crystal	method	newly formed W–H bond distance in product 1 [Å]	Mayer bond index for the W-H bond formed in the first product	Hirshfeld charge q(W) in the first product [e]	length of the newly formed Al–Br bond in the second product [Å]	MBO(Al–Br) for the new bond in the second product	Hirshfeld (stockholder) charge on the second product's Al atom [e]
gas-phase ligand exchange between WBr5 and AlH(CH3)2 to form WHBr4 and Al(CH3)2Br	ωB97X-D3(BJ)	1.67	0.91	0.38	2.27	1.12	0.55